r2SCAN meta-GGA gives an ordered alloy formed by replacing 1 out of every 8 P atoms with Sb in InP [F-43m] (neutral In8P7Sb cell of symmetry F-43m) (remark: good to about 1 Å³) a (V_alloy − V_host) per Sb atom of 17.4 Å^3.